Calculated properties

| Compound | Symmetry | Case | Theory | Remark | Result |
|---|---|---|---|---|---|
| a-InGaZnO (In:Ga:Zn = 3:2:1) | - | O atom (bonded to 3 In; 3.18 Å from the defect) at an O vacancy (charge +2; the missing O was bonded to 3 In and 1 Ga; nearest metals In at 2.3 Å, In at 2.4 Å, Ga at 2.4 Å, In at 2.5 Å and Ga at 3.7 Å) | r2SCAN | not checked against measurements; a learned potential made the glass; without the cell's charged background, about 0.2 eV higher per unit of positive charge; with the core hole its sign may differ | initial-state ΔBE(O 1s) vs. the O mean in the defect-free film -1.01 eV; initial-state chemical shift of the O 1s XPS binding energy from the same atom's defect-free value 0.15 eV |
| Sn (tin) | I4₁/amd, #141 | tI4 β-Sn-type structure, tension along [100] under uniaxial stress | RPBE | the same calculation in r2SCAN missed its lab check; so low a stress is rough, and there may be a later peak; the structure may change to another form before the highest stress; the functionals may not fail in the same way; the crystal gives way abruptly | ideal tensile strength (ITS, first local maximum in true stress) 0.10 GPa |
| InGaZnO₄ quenched into the amorphous state at 3 K ps⁻¹ | - | O atom (bonded to 2 In and 2 Zn; 2.75 Å from the defect) at an O vacancy with one H 2.2 Å away (charge -1; as H on metal; the missing O was bonded to 1 In, 1 Ga and 2 Zn; the metals nearest to the vacant site are Ga at 1.7 Å, Zn at 1.8 Å, Zn at 2.3 Å, In at 2.4 Å and Zn at 2.9 Å) | r2SCAN | such values missed their lab check; a learned potential made the glass; metals trap two of the electrons, and in HSE06 such forms are almost never as stable as charge +1; the sign means little, as η is near 1 | NQCC C_Q for ¹⁷O -1.82 MHz; quadrupole asymmetry parameter η 0.93 |
| amorphous In-Ga-Zn oxide (In:Ga:Zn = 4:1:1) | - | O atom (bonded to 2 In, 1 Ga and 1 Zn; 2.92 Å from the defect) at interstitial H (charge -1; as H on metal; nearest metals Ga at 1.6 Å, In at 2.8 Å, In at 3.1 Å, In at 3.3 Å and Ga at 3.3 Å) | r2SCAN | such values missed their lab check; a learned potential made the glass; usually not the lowest form at this charge | NQCC C_Q for ¹⁷O 3.31 MHz; quadrupole asymmetry parameter η 0.74 |
| low quartz (silicon dioxide) | - | Cu–Sn defect pair (Cuᵢ–Sn_Si), charge 0, spin 1/2, about C1 symmetry, nucleus: Sn with 4 O at 1.96 to 2.11 Å, part of the defect and with the most spin | HSE06 | this charge is never the stable one | spin density integrated over the atom's Voronoi cell 0.459 electrons; integrated s spin density inside the atomic PAW sphere 0.318 electrons; p contribution to the site's PAW-sphere spin magnetisation 0.086 electrons; d contribution to the site's PAW-sphere spin magnetisation 0.015 electrons; atomic f spin population ρf (PAW sphere) 0.017 electrons |
| α-arsenic selenide | - | substitutional Gd on the As site (Gd_As), at Wyckoff position 4e with 3 Se neighbours, mean distance 2.42 Å, chemical potentials of 0 eV (Gd) and 0 eV (As) relative to their elemental phases | r²SCAN+rVV10 with HSE06 band edges | not converged with the cell's size; the guest's 4f shell is frozen; not checked against measurements | formation energy at the VBM for charge state +2 -4.66 eV; formation energy at the VBM for charge state +1 -4.12 eV; formation energy at the VBM for charge state 0 -3.98 eV; defect formation energy E^f for a mid-gap Fermi level -3.98 eV |
| otherwise clean Si(001)-2×1, with its top layer of Ge | - | reaction SiHCl* → SiH* + Cl* (decomposition of an adsorbed fragment; the group's Cl moves to a surface Ge atom that is two bonds from its site) bridging the two atoms of one dimer (Ge and Ge), 2.36 nm² cell | rev-vdW-DF2//r²SCAN+rVV10 | r2SCAN+rVV10 missed its lab check on barriers; other bonds change too | energy barrier 0.97 eV; Ea,rev 0.56 eV |
| a-InGaZnO (In:Ga:Zn = 1:3:6) | - | O atom (bonded to 4 Zn; 3.25 Å from the defect) at interstitial H (charge -1; as a hydroxyl; nearest metals Zn at 2.6 Å, Zn at 2.7 Å, Zn at 2.9 Å, Ga at 3.0 Å and In at 3.2 Å) | LAK on r²SCAN geometries | such values missed their lab check; a learned potential made the glass; it may ionize in a larger cell; metals trap two of the electrons, and in HSE06 such forms are almost never as stable as charge +1 | NQCC C_Q for ¹⁷O 2.20 MHz |
| amorphous In-Ga-Zn oxide (In:Ga:Zn = 1:1:4) | - | Zn atom (neighbours O at 1.92, 1.93, 1.97 and 1.99 Å; nearest metal Ga at 3.14 Å; 2.4 Å from the defect) at interstitial H (charge +1; as a hydroxyl; nearest metals Zn at 2.4 Å, Ga at 2.4 Å, Zn at 2.6 Å, In at 2.7 Å and Ga at 3.3 Å) | HSE06 ΔSCF on r²SCAN geometries | not checked against measurements; a learned potential made the glass; includes a lasting rearrangement of the glass; without the cell's charged background, about 0.2 eV higher per unit of positive charge | core-electron binding energy shift ΔCEBE of Zn 2p from the Zn mean in the defect-free film 0.21 eV |
| water-solvated [Bi(C₆H₄O₂)(OH)(H₂O)₂] complex | - | roughly square pyramidal, singlet, ligand bound by 2 phenolic O; ligand, in any protonation state: catecholate | B3LYP-D4/C-PCM with no outer waters | - | O–H distance for the bond involving the most positive hydrogen atom 0.971 Å; zero-point energy 381.6 kJ/mol; coordination number of bismuth 5 |
| c-silicon | - | Si–B defect pair (Siᵢ–B_Si), spin magnetic moments of 0 and 1 μB in charge states +1 and 0, respectively | HSE06 + one-dimensional multiphonon theory | one charge is never the lowest (negative U); the carrier changes its orbital on the way; such values missed their lab check badly, and real capture can be far faster | direct non-radiative multiphonon capture cross-section for holes at 300 K, defect initially in charge state 0 9.6e-17 cm²; direct non-radiative multiphonon capture cross-section for holes at 150 K, defect initially in charge state 0 2.4e-17 cm²; direct non-radiative multiphonon capture cross-section for holes at 450 K, defect initially in charge state 0 2.2e-16 cm²; hole trapping coefficient at 300 K via direct multiphonon emission, trap charge state 0 prior to capture 1.5e-09 cm³/s; Ea of the hole-capture cross-section σp(T) around 300 K (initial charge state q = 0) 0.05 eV |
| NbI₅* → NbI₄* + I* step on Si-terminated NbSi₂(101̄2) at a CH₃ precoverage of 6.5 nm⁻² | - | 1.53 nm² surface supercell | r²SCAN+rVV10//rev-vdW-DF2 | the same calculation in rev-vdW-DF2 missed its lab check on clean surfaces' barriers; the surface itself rearranges; includes a transfer of charge that depends on the cell, and is probably overstated; the barrier may be far too high, as the path may not begin at the reactant's lowest pose; the layer rearranges into a higher form than its reference, and a lower one may exist; may include a further rebuilding of the surface | activation energy from the adsorbed reactant 2.35 eV |
| clean InP(110) slab | - | reaction InCl(g) → InCl* (adsorption of a growth species), 1.47 nm² surface cell | r²SCAN+rVV10 | not checked against measurements | binding energy of the adsorbate (negative if bound) -1.68 eV |
| c-boron nitride | - | substitutional Pt on the B site (Pt_B) | HSE06 | - | shortest Pt–N separation, defect charge -1 1.91 Å; off-centre displacement of the Pt atom at charge -1 0.11 Å; shortest Pt–N separation, defect charge -2 1.93 Å; off-centre displacement of the Pt atom at charge -2 0.03 Å; shortest Pt–N separation, defect charge -3 1.95 Å; off-centre displacement of the Pt atom at charge -3 0.02 Å |
| gas-phase proton-transfer reaction NbH₂Cl₃ + H₂ → NbH₃Cl₂ + HCl | - | - | PBE0-D3(BJ)//ωB97X-D3(BJ) | the same calculation in ωB97M-V missed its lab check on transition metals' reaction enthalpies | enthalpy of reaction at 298 K 117.6 kJ/mol |
| SiH3SiH2 adsorbed on Si-terminated tetragonal MoSi2(112) precovered with 3.6 (Cp) per nm² | - | 1.65 nm² surface supercell | r²SCAN+rVV10//rev-vdW-DF2 | the same calculation in rev-vdW-DF2 missed its lab check on clean surfaces; the search may have missed a lower arrangement of the layer | formation energy relative to SiH₄(g) and H₂(g) 0.08 eV |
| a-InGaZnO (In:Ga:Zn = 2:1:2) | - | O atom (bonded to 2 Ga and 1 Zn; 3.00 Å from the defect) at an O vacancy (charge +2; the missing O was bonded to 2 In, 1 Ga and 1 Zn; nearest metals Zn at 2.0 Å, Ga at 2.5 Å, In at 2.6 Å, In at 2.7 Å and Ga at 2.8 Å) | r2SCAN | not checked against measurements; a learned potential made the glass; without the cell's charged background, about 0.2 eV higher per unit of positive charge; with the core hole its sign may differ | initial-state ΔBE(O 1s) vs. the O mean in the defect-free film 0.41 eV; initial-state chemical shift of the O 1s XPS binding energy from the same atom's defect-free value 0.13 eV |
| a-InGaZnO (In:Ga:Zn = 3:1:1) | - | In atom (bonded to 6 O; 2.77 Å from the defect) at interstitial H (charge +1; as a hydroxyl; nearest metals In at 2.6 Å, Ga at 2.7 Å, In at 2.7 Å, In at 2.8 Å and In at 2.8 Å) | LAK on r²SCAN geometries | such values missed their lab check, which had only other elements; a learned potential made the glass | ¹¹⁵In quadrupole coupling C_Q (eQV_zz/h) -115 MHz |
| IrO₃ on Ir(100) | - | - | rev-vdW-DF2 | some starts fell apart, so it may be short-lived | shortest bond from adsorbate Ir to surface Ir 2.53 Å; smallest bond length between O of the adsorbate and Ir of the surface 1.88 Å; longest Ir-O bond length in the adsorbate 1.95 Å |
| Ge(100)-p(2×2) (clean, buckled dimers) | - | band of the C-H stretch of CH3 bonded to N (the higher in wavenumber of 2 such; one mode per cell) at the reacting site after the step Hf(NEtMe)4 → Hf(NEtMe)3* + NEtMe*, 1.3 nm² supercell | r²SCAN+rVV10 | not checked against measurements; the product may have lower forms | infrared intensity I⊥ (per cell, field perpendicular to the surface plane) 2.2 km/mol |
| amorphous In-Zn mixed oxide with a molar In-to-Zn ratio of 5:1 | - | O atom (bonded to 3 In; to 4 In without the defect; 3.71 Å from the defect) at an O vacancy (charge +2; the missing O was bonded to 4 In; nearest metals In at 2.2 Å, In at 2.2 Å, In at 2.4 Å, In at 2.4 Å and In at 3.0 Å) | LAK on r²SCAN geometries | such values missed their lab check; a learned potential made the glass; the sign means little, as η is near 1 | NQCC C_Q for ¹⁷O 2.26 MHz |
| AlSc | Pm3̄m, #221 | vacancy-mediated migration of Be, substitutional on the Sc site, paired with V_Sc | PBEsol on r²SCAN geometries | not checked against measurements; may not be converged with the cell's size | impurity–vacancy binding energy (positive if attractive) 0.19 eV |
| Co at the (221)[11̄0] Σ9 STGB of fcc Rh | - | substitutional at Rh site, 2.31 solute atoms/nm² | LDA + Landauer transport | the same calculation in r2SCAN missed its lab check on pure metals' clean boundaries; the functionals differ widely on the added resistance; what a magnetic solute adds depends strongly on the functional; may not be converged | solute-induced increase in specific grain boundary resistance 0.002 fΩ m²; resistance-area product 0.408 fΩ m²; R̄ 47.8 %; area-normalized Landauer conductance 1.172 ×10¹⁵ S/m² |
| zircon-type hafnium orthosilicate | - | substitutional N on the O site (N_O), spin magnetic moments of 0 and 1 μB in charge states +1 and 0, respectively | HSE06 | one charge is never the lowest (negative U); the same atoms are lower as another defect; the spin is unsure; a lower electronic state was found; the carrier changes its orbital on the way; one vibration describes it poorly; such barriers missed their lab check, and real ones can be far lower | classical thermal barrier for hole capture from the 1D configuration-coordinate model, starting charge state 0 0.30 eV |